DFT results

r2SCAN gives trigonal Ta2TiC3 (space group No. 164) an energy of formation of -0.87 eV/atom.
PBEsol predicts that rhombohedral ZrAl2SrO6 (space group No. 155) (remark: doubtful: it includes the strain energy of another functional's geometry) has an energy of formation of -3.09 eV/atom.
LDA predicts that rhombohedral Ca2N (calcium subnitride) (space group No. 166) has an energy of formation of -1.22 eV/atom.
MACE-MPA-0 (machine-learned potential) gives trigonal Al3CuPt4 (space group No. 156) an energy of formation of -0.60 eV/atom.
r2SCAN predicts that orthorhombic MoZrPCl (space group No. 25) (remark: doubtful: it includes the strain energy of another functional's geometry) has an energy of formation of -0.76 eV/atom.
MACE-MPA-0 (machine-learned potential) predicts that trigonal In3CuCo (space group No. 156) has an energy of formation of 0.01 eV/atom.
PET-OMat-S (machine-learned potential) predicts that tetragonal AlGa2Fe9 (space group No. 139) has an energy of formation of -0.12 eV/atom.
PBE predicts that orthorhombic Ni4Rh10Sr5B10 (space group No. 69) has an energy of formation of -0.44 eV/atom.
PBEsol gives YCoTeSe (space group P3m1) an energy of formation of -0.76 eV/atom.
SevenNet-0 (machine-learned potential) predicts that rhombohedral NaOH (caustic soda) (space group No. 160) has an energy of formation of -1.32 eV/atom. In the lab, NaOH (Cmcm) shows a formation enthalpy of -425.61 kJ/mol (298.15 K).
rev-vdW-DF2 predicts that monoclinic ordered Sn0.5Ge0.5S0.5Se0.5 (space group No. 6) has an energy of formation of -0.42 eV/atom.
PBEsol gives tetragonal ordered MnGa0.5Al0.5In (space group No. 99) (remark: not the ground state) an energy of formation of 0.01 eV/atom.